DFT results

Q: What does BEEF-vdW give for Ti$_2$Ir (#139)?
A: The C13 is 131.9 GPa, the C33 is 250.4 GPa, the C44 is 122.7 GPa, the Hill-averaged Poisson ratio is 0.268, the longitudinal sound speed in the polycrystalline material is 5.483 km s⁻¹ and the isotropic aggregate V$_S$ is 3.086 km s⁻¹.

Q: What does AM05 give for Mg$_2$ZnO$_3$ (#139) (uniaxial strain ∥ [110]: +1.2%)?
A: The calculated minimum direct band gap is 3.201 eV.

Task: estimate the hybrid DFT (HSE06) result for Hf2CoPtGe2 (P3m1).
Answer: calculated bandgap 0.00 eV

Task: estimate the SevenNet-l3i5 (machine-learned potential) result for Ba$_3$La$_4$O$_9$ (#155) (remark: without LO-TO splitting).
Answer: highest Γ-point phonon frequency 576 cm⁻¹

Task: estimate the hybrid DFT (HSE06) result for WIr$_2$In (#123).
Answer: lowest ω$_{opt}$(Γ) (< 0 if imaginary) 101.0 cm⁻¹

Task: estimate the DFT (PBEsol) result for NbVSe$_5$ (#5) (remark: doubtful: the cell and its end members may not have kept one structure).
Answer: mixing enthalpy with respect to C2/c Nb$_2$Se$_5$ and C2/c V$_2$Se$_5$ 6.995 meV atom⁻¹

Task: estimate the DFT (PBEsol) result for MgCd2HgS4 (I-42m) (remark: without LO-TO splitting).
Answer: highest Γ-point phonon frequency 342 cm⁻¹

Q: What does vdW-DF-cx give for AgI$_3$ (#166) (remark: doubtful: it relaxed to a cell whose proportions differ from the given one's by over 8%; without LO-TO splitting)?
A: The highest Γ-point phonon frequency is 133 cm⁻¹.

Q: What does hybrid DFT (HSE06) give for AgCu2SbTe4 (I-42m) (-0.75% biaxial strain in the (110) plane) (remark: doubtful)?
A: The calculated bandgap is 0.35 eV.

Task: estimate the SevenNet-l3i5 (machine-learned potential) result for CrSn$_2$ (#180) (remark: not the ground state).
Answer: formation energy from the elements 0.34 eV per atom

Task: estimate the r2SCAN-L result for Ti$_2$TaCu$_3$ (#47) (remark: doubtful: it relaxed to a cell whose proportions differ from the given one's by over 8%).
Answer: DOS within ~0.2 eV of E$_F$ 1.058 states/eV per atom

Task: estimate the DFT (r2SCAN) result for FrYSe2 (R-3m) (-1.6% uniaxial strain along [11-20]).
Answer: E$_{strain}$ 1.536 meV atom⁻¹ and uniaxial stress (tension positive) -0.928 GPa